{"compound": "silver magnesium indium telluride AgMg2InTe4", "space_group": "I-42m", "system": "(1 1 0)-oriented surface, terminated by Mg2Te2 over AgInTe2, from the bulk band edges", "method": "HSE06", "valence band maximum below the vacuum level [eV]": 6.00}
{"compound": "α-zinc orthovanadate(1 1 0) surface", "system": "terminated by O over a half layer of O and ZnVO, from the bulk band edges", "method": "HSE06", "valence band maximum below the vacuum level [eV]": 8.83}
{"compound": "barium uranium titanium oxide BaUTiO6", "space_group": "P21/c", "system": "(1 0 0)-oriented surface, terminated by Ba over O, from the bulk band edges", "method": "r2SCAN", "valence band maximum below the vacuum level [eV]": 5.61}
{"compound": "Ca2GaRuO6", "space_group": "P21/c", "system": "(10-1) surface, ending in 2 O over O, from the bulk band edges", "method": "r2SCAN", "valence band maximum below the vacuum level [eV]": 5.77}
{"compound": "AgZn2GaO4", "space_group": "I-42m", "system": "(110) surface, ending in O over 2 Zn, from the bulk band edges", "method": "r2SCAN", "valence band maximum below the vacuum level [eV]": 6.10}
{"compound": "SrCaMgSbP(1 3 0) surface", "space_group": "Cmc21", "system": "terminated by Ca over Mg, from the bulk band edges", "method": "HSE06", "valence band maximum below the vacuum level [eV]": 3.50}
{"compound": "sodium hexafluorogallate (Na3GaF6)", "space_group": "P21/c", "system": "(1 0 -1)-oriented surface, terminated by F over F, F and Na, from the bulk band edges", "method": "HSE06", "valence band maximum below the vacuum level [eV]": 10.42}
{"compound": "BaMnSbF(1 0 1) surface", "space_group": "P4/nmm", "system": "terminated by Sb over MnF, from the bulk band edges", "method": "HSE06", "valence band maximum below the vacuum level [eV]": 4.73}
{"compound": "InAlSb2", "space_group": "I-42d", "system": "(101) surface, ending in half a plane of Sb over In, from the bulk band edges", "method": "HSE06", "valence band maximum below the vacuum level [eV]": 4.85}
{"compound": "Ba3Mn2O8", "space_group": "R-3m", "system": "(0001) surface, ending in Ba over 3 O, from the bulk band edges", "method": "HSE06", "valence band maximum below the vacuum level [eV]": 4.55}
{"compound": "BaSrMnWO6(1 0 0) surface", "space_group": "F-43m", "system": "terminated by MnWO4 over O, from the bulk band edges", "method": "HSE06", "valence band maximum below the vacuum level [eV]": 5.74}
{"compound": "ordered Cd0.5Zn0.5Te(1 1 -3) surface", "space_group": "Cm", "system": "terminated by CdZnTe2 over CdZnTe2, from the bulk band edges", "method": "HSE06", "valence band maximum below the vacuum level [eV]": 5.66}